DFT results

Ti6PdSb2 in P-62m; PBEsol; average DOS within approximately ±0.2 eV of the Fermi level: 0.801 states/eV per atom; shear modulus (VRH average): 63.99 GPa; Young's modulus (Voigt–Reuss–Hill average): 165.5 GPa; second-order elastic constant C11: 222.9 GPa; second-order elastic constant C12: 109.4 GPa; second-order elastic constant C13: 92.61 GPa
CaPtFeSi2 in I-4m2; HSE06; average DOS within approximately ±0.2 eV of the Fermi level: 0.245 states/eV per atom; shear modulus (VRH average): 92.19 GPa; Young's modulus (Voigt–Reuss–Hill average): 223.8 GPa; second-order elastic constant C11: 270.0 GPa; second-order elastic constant C12: 70.73 GPa; second-order elastic constant C13: 70.21 GPa
TaS2 in R-3m; HSE06+D3(BJ); average DOS within approximately ±0.2 eV of the Fermi level: 0.380 states/eV per atom; avg. Fermi velocity vF: 6.811 10⁵ m/s
Ga4HgP4Te in R3m, (0001) in-plane biaxial strain of -1.2%; LDA; average DOS within approximately ±0.2 eV of the Fermi level: 0.118 states/eV per atom; energy difference ΔE with respect to the unstrained lattice: 2.901 meV per atom; mean in-plane stress σ∥ (positive = tensile): -1.661 GPa
AlCo in P213; PBEsol; average DOS within approximately ±0.2 eV of the Fermi level: 0.816 states/eV per atom
PtRuO4 in Cmmm, under 6 GPa; WC; average DOS within approximately ±0.2 eV of the Fermi level: 0.611 states/eV per atom
SnCu2Ti in P4/mmm; PBEsol; average DOS within approximately ±0.2 eV of the Fermi level: 0.721 states/eV per atom; avg. Fermi velocity vF: 3.273 10⁵ m/s; unscreened plasma energy averaged over polarisation directions: 4.168 eV; Drude ħω_p (ab-plane component): 4.100 eV; Drude plasma frequency for light polarized along c: 4.301 eV; direction-averaged ρλ: 10.64 10⁻¹⁶ Ω m²
CuYAs in P-6m2; HSE06; average DOS within approximately ±0.2 eV of the Fermi level: 0.384 states/eV per atom; avg. Fermi velocity vF: 5.463 10⁵ m/s
SnAg5 in R32; HSE06 (remark: doubtful: the k-mesh, or the interpolation on it, may be too coarse); average DOS within approximately ±0.2 eV of the Fermi level: 0.246 states/eV per atom
Zr2Hf2CN3 in P3m1; r²SCAN; average DOS within approximately ±0.2 eV of the Fermi level: 0.244 states/eV per atom
GaZn3Zr2 in Pmm2; PBEsol; average DOS within approximately ±0.2 eV of the Fermi level: 0.518 states/eV per atom
Al5CoTaTi in P4/mmm, at the lattice parameters of TiTaNbAl5; r2SCAN+rVV10; average DOS within approximately ±0.2 eV of the Fermi level: 0.483 states/eV per atom; electron spin polarization in an energy window around EF: -12.33 %; maximum spin magnetic moment on a single atom: 2.127 Bohr magnetons
In2Y6O in Fm-3m; r²SCAN; average DOS within approximately ±0.2 eV of the Fermi level: 0.930 states/eV per atom; shear modulus (VRH average): 34.37 GPa; Young's modulus (Voigt–Reuss–Hill average): 87.60 GPa; second-order elastic constant C11: 100.0 GPa; second-order elastic constant C12: 47.02 GPa; second-order elastic constant C44: 40.89 GPa
La2Cu3Ge in Pmm2; r2SCAN+SOC; average DOS within approximately ±0.2 eV of the Fermi level: 0.532 states/eV per atom
Ti2Ta4N3 in Cm; mBEEF; average DOS within approximately ±0.2 eV of the Fermi level: 0.308 states/eV per atom
CuNiTi4 in P4/mmm; WC; average DOS within approximately ±0.2 eV of the Fermi level: 0.654 states/eV per atom
Zn2Ag4Ge in Cmmm; r2SCAN+SOC; average DOS within approximately ±0.2 eV of the Fermi level: 0.162 states/eV per atom
ZrTa2W in P4/mmm; HISS; average DOS within approximately ±0.2 eV of the Fermi level: 1.038 states/eV per atom; avg. Fermi velocity vF: 4.685 10⁵ m/s
LaScNi2Al4 in Amm2; WC; average DOS within approximately ±0.2 eV of the Fermi level: 0.632 states/eV per atom
RuLaGeN in P4/nmm; LDA; average DOS within approximately ±0.2 eV of the Fermi level: 0.406 states/eV per atom
SrScPd2Al in I-4m2; r²SCAN; average DOS within approximately ±0.2 eV of the Fermi level: 0.640 states/eV per atom; unscreened plasma energy averaged over polarisation directions: 3.830 eV; Drude ħω_p (ab-plane component): 3.958 eV; Drude plasma frequency for light polarized along c: 3.561 eV; direction-averaged ρλ: 15.60 10⁻¹⁶ Ω m²; resistivity–mean free path product in the basal plane: 14.68 10⁻¹⁶ Ω m²
Pt2Hf2Ca in I4/mmm; MS-B86bl; average DOS within approximately ±0.2 eV of the Fermi level: 0.495 states/eV per atom
PdNi2Sn4 in R-3m, at 8 GPa; PBEsol; average DOS within approximately ±0.2 eV of the Fermi level: 0.315 states/eV per atom
InLa2CaS in P4/mmm; PBEsol+SOC; average DOS within approximately ±0.2 eV of the Fermi level: 0.591 states/eV per atom
InAg3Sr2 in Cm; LDA; average DOS within approximately ±0.2 eV of the Fermi level: 0.600 states/eV per atom
AlGa3N3As in Pm, (001) in-plane biaxial strain of -2.4%; mBEEF; average DOS within approximately ±0.2 eV of the Fermi level: 0.057 states/eV per atom
PdPtTi6 in Pm-3; PBEsol; average DOS within approximately ±0.2 eV of the Fermi level: 1.286 states/eV per atom; shear modulus (VRH average): 56.30 GPa; Young's modulus (Voigt–Reuss–Hill average): 151.2 GPa; second-order elastic constant C11: 254.9 GPa; second-order elastic constant C12: 113.6 GPa; second-order elastic constant C44: 48.33 GPa
Ni2LaSrN2 in P-4m2; vdW-DF-cx; average DOS within approximately ±0.2 eV of the Fermi level: 0.568 states/eV per atom; electron spin polarization in an energy window around EF: 4.65 %; maximum spin magnetic moment on a single atom: 0.119 Bohr magnetons
Rh2Ti in Cmmm, (001) in-plane biaxial strain of -0.5%; r²SCAN; average DOS within approximately ±0.2 eV of the Fermi level: 0.649 states/eV per atom; energy difference ΔE with respect to the unstrained lattice: 0.737 meV per atom; mean in-plane stress σ∥ (positive = tensile): -1.747 GPa
Mn2Sr2OSe2F2 in I4/mmm, under 12 GPa; PBEsol (remark: doubtful); average DOS within approximately ±0.2 eV of the Fermi level: 0.423 states/eV per atom
PtSi2 in Pnnm; r²SCAN; average DOS within approximately ±0.2 eV of the Fermi level: 0.312 states/eV per atom; unscreened plasma energy averaged over polarisation directions: 4.047 eV; direction-averaged ρλ: 17.89 10⁻¹⁶ Ω m²
InZn2Pt in I-4m2; LDA; average DOS within approximately ±0.2 eV of the Fermi level: 0.163 states/eV per atom; avg. Fermi velocity vF: 11.48 10⁵ m/s